Simulation summary

Magnesium on the silicon site (Mg_{Si}) in orthorhombic magnesium silicon nitride [Pna21, No. 33] was studied in r2SCAN with HSE06 band edges, where its emission width at 300 K (electron capture at charge -1) equals 0.59 eV.